Computed values

- RbNi2S3 (R-3m): r2SCAN mean Bader basin volume (Rb) 27.9 Å³, mean Bader basin volume (Ni) 11.9 Å³, mean Bader basin volume (S) 25.2 Å³
- Pd2Ag3Au4 (C2/m): r2SCAN mean Bader basin volume (Pd) 16.1 Å³, mean Bader basin volume (Ag) 15.4 Å³, mean Bader basin volume (Au) 18.3 Å³
- tetragonal NbPd4Pt4 intermetallic (I4/mmm, #139): r2SCAN mean Bader basin volume (Nb) 11.5 Å³, mean Bader basin volume (Pd) 14.7 Å³, mean Bader basin volume (Pt) 16.7 Å³
- triclinic C14H30N2O14 (P-1, #2): r2SCAN+rVV10 mean Bader basin volume (C) 6.5 Å³, mean Bader basin volume (H) 4.3 Å³, mean Bader basin volume (O) 16.6 Å³, mean Bader basin volume (N) 8.5 Å³
- triclinic magnesium gold oxide (MgAuO2) (P-1, #2): r2SCAN mean Bader basin volume (Mg) 5.0 Å³, mean Bader basin volume (Au) 18.7 Å³, mean Bader basin volume (O) 13.0 Å³
- monoclinic calcium yttrium rhodium germanide (CaYRhGe2) (C2/m, #12): r2SCAN mean Bader basin volume (Ca) 14.6 Å³, mean Bader basin volume (Y) 16.1 Å³, mean Bader basin volume (Rh) 22.6 Å³, mean Bader basin volume (Ge) 26.0 Å³
- Nb14MoRu (Cmmm): r2SCAN mean Bader basin volume (Nb) 17.2 Å³, mean Bader basin volume (Mo) 18.8 Å³, mean Bader basin volume (Ru) 20.6 Å³
- Cu5Au6Zn (Immm): r2SCAN mean Bader basin volume (Cu) 11.0 Å³, mean Bader basin volume (Au) 18.4 Å³, mean Bader basin volume (Zn) 10.9 Å³